Calculated properties

crystal & symmetry & method & calculated density [g/cm3] & average nearest-neighbor distance ⟨d_NN⟩ [Å] & cell length a [Å] & cell length c [Å] & average bond length from Nb to its 8 closest atoms [Å] \\
\hline
NbRu2Zn & P4/mmm & r2SCAN meta-GGA & 10.25 & 2.657 & 3.137 & 5.930 & 2.691 \\